First-principles data

formula; symmetry; system; method; remark; result
SnS-structured monolayer PbSnSeTe with Sn and Se uppermost and Pb and Te lowermost; -; relaxed from a polar start; PBEsol; not checked against measurements; theoretical band gap 0.9 eV
otherwise bare GaSb(110); -; "reaction H2(g) + CH3* → H* + CH4(g) (exchange with a surface group; the molecule's H atom bonds to the surface group's C atom, and the rest of the molecule stays on the surface) at a surface Ga atom, a neighbouring Sb bears H, 1.58 nm² cell"; ωB97M-V//r²SCAN+rVV10; not checked against measurements; "ΔE‡ (from the adsorbed state) 1.83 eV; ΔE‡ measured from the infinitely separated reactants 1.71 eV; reverse activation energy from the adsorbed products 1.98 eV; energetic span of the reaction path, desorption included (largest rise from any state to a later one) 1.83 eV"
Rh(EtCp)(chd) adsorbed on Rh(211) precovered with 7.9 NH per nm²; -; 1.78 nm² cell, chd: 1,3-cyclohexadiene; optB88-vdW//rev-vdW-DF2; the same calculation in rev-vdW-DF2 missed its lab check on clean surfaces; E_ads (negative if bound) -1.19 eV
AlSb; F-43m; vanadium (V, which isn't a vacancy) on Al's site; DD-RSH-CAM; "spin-orbit coupling matters here, and is left out; less sure for a partly filled d or f shell; this method missed its lab check"; "(0/1−) acceptor level above the valence band 0.73 eV; (0/1−) acceptor level below the conduction band 1.06 eV"
GaS multilayer of 4 layers stacked AbbA-CaaC-BccB-CbbC; -; sites lettered from the bottom, anions in capitals; rev-vdW-DF2; not checked against measurements; "lattice parameter fixed to that of the isolated monolayer 3.600 Å; Δφ (electrostatic potential in vacuum, above minus below) 32.9 mV; out-of-plane 2D polarization (positive upward) 0.291 pC/m"
S-doped GaSb (F-43m, 6.25% of Sb sites substituted, 1.1×10²¹ cm⁻³); -; periodic array of neutral dopants, at the undoped r2SCAN+rVV10 lattice, no spin-orbit coupling; LAK on r²SCAN geometries; "the same calculation in HSE06 missed its lab check; the sampled k-points may miss some valleys"; "absorption-edge upshift ΔE (undoped host + jellium, same electron concentration n) 0.605 eV; optical effective mass for the same electron doping modelled by a uniform neutralising background instead of dopants 0.211 m0; intraband plasma frequency of the pure host at equal electron doping with a homogeneous neutralizing background 2.68 eV"
non-crystalline Ga-Zn oxide of metal composition Ga:Zn = 1:5; -; "O atom (neighbours Ga at 1.84 Å (which has 4 O), Ga at 1.88 Å (4 O), Ga at 1.97 Å (3 O); 3.52 Å from the defect) at an O vacancy (charge 0; the missing O was bonded to 1 Ga and 3 Zn; nearest metals Ga at 1.6 Å, Zn at 1.7 Å, Zn at 2.6 Å, Zn at 2.8 Å and Ga at 3.2 Å)"; r²SCAN with half a core hole; "such values missed their lab check; a learned potential made the glass"; "O K-edge absorption onset shift relative to the same atom without the defect -0.21 eV; O K-edge XANES centroid shift (same atom, with defect minus without) -0.04 eV"
the reaction POF3* → PF3* + O* on Pt(111); -; -; harmonic transition-state theory on RPBE//rev-vdW-DF2; the barrier may be too low, as DFT didn't follow the whole path; "300 °C reverse rate constant per site at unit coverages, log10(k/s⁻¹) 6.4; log10 of the reactive sticking probability at 300 °C -16.3"